Calculated properties

[HSE06] CuNiScMg(110) surface (space group No. 216), 4.4 Å thin film: vacuum work function = 3.23 eV